K3ZnNi2F9 (P4/mmm); r2SCAN+U shifted to the HSE06 gap; static index of refraction (electronic only): 1.50; high-frequency dielectric constant ε_∞: 2.24; refractive index n (λ = 589 nm): 1.51; long-wavelength birefringence: 0.001; birefringence at a wavelength of 589 nm: 0.001; Abbe's number: 80